{"formula": "β-ZrSi", "sg": "Cmcm", "case": "(010) surface, ending in Zr over Si", "xc": "r²SCAN", "work function φ [eV]": 3.14}
{"formula": "orthorhombic CoWB", "sg": "Pnma, orthorhombic", "case": "(210) surface plane, top layer B, then W", "xc": "r²SCAN", "work function φ [eV]": 5.01}